neutral Rb atom interacting with a neutral Mo atom in vacuum, lowest-energy state found, classical scattering from the repulsive branch, Mo incident on Rb at rest, as a function of laboratory energy by scalar-relativistic r2SCAN (remark: not checked against measurements) => nuclear stopping cross section at 212 eV 518 eV Å², nuclear stopping cross section at 637 eV 975 eV Å², nuclear stopping cross section at 2123 eV 1740 eV Å², nuclear stopping cross section at 6368 eV 2710 eV Å²
an isolated pair of neutral Ge and Cd atoms, lowest electronic state found, classical scattering by the repulsive part of the potential, Ge striking Cd at rest, by laboratory energy by scalar-relativistic r2SCAN (remark: not checked against measurements) => nuclear stopping cross section at 165 eV 352 eV Å², nuclear stopping cross section at 494 eV 684 eV Å², nuclear stopping cross section at 1646 eV 1250 eV Å², nuclear stopping cross section at 4938 eV 1970 eV Å²
neutral Al atom interacting with a neutral Cu atom in vacuum, lowest-energy state found, classical scattering from the repulsive branch, Cu incident on Al at rest, as a function of laboratory energy by scalar-relativistic r2SCAN (remark: not checked against measurements) => nuclear stopping cross section at 336 eV 398 eV Å², nuclear stopping cross section at 1007 eV 724 eV Å², nuclear stopping cross section at 3355 eV 1180 eV Å², nuclear stopping cross section at 10065 eV 1640 eV Å²
neutral Sb atom interacting with a neutral Pt atom in vacuum, lowest-energy state found, classical scattering from the repulsive branch, Pt incident on Sb at rest, as a function of laboratory energy by scalar-relativistic r2SCAN (remark: not checked against measurements) => nuclear stopping cross section at 260 eV 700 eV Å², nuclear stopping cross section at 781 eV 1400 eV Å², nuclear stopping cross section at 2602 eV 2700 eV Å², nuclear stopping cross section at 7807 eV 4560 eV Å²